{"formula": "C on O's site with added F near the interface of amorphous SiO2 on amorphous InGaZnO4", "case": "5.4 Å into the amorphous InGaZnO4 from interface 1", "xc": "DFT (r2SCAN)", "remark": "one site in one model; includes a wider rearrangement of the stack; an unsure charge correction; its depth differs with its charge; not checked against measurements", "binding energy versus interstitial F 5.1 Å into amorphous InGaZnO4, positive if bound, n-type limit with EF at the a-InGaZnO4 CBM [eV]": 2.30}